Formula, Space group, System, Functional, Result
Cu6MoZn, P4/mmm, -, DFT (PBEsol), C33 189.3 GPa; C44 102.5 GPa; Poisson's ratio (Hill) 0.359; longitudinal sound speed in the polycrystalline material 5.105 km s⁻¹; aggregate shear-wave velocity VS 2.396 km s⁻¹; ΘD (elastic) 348.9 K
BaGa2MgZn, I-4m2, -1% uniaxial strain parallel to [110], MACE-MPA-0 (machine-learned potential), lowest zone-center optical phonon frequency (negative if imaginary) 70.75 cm-1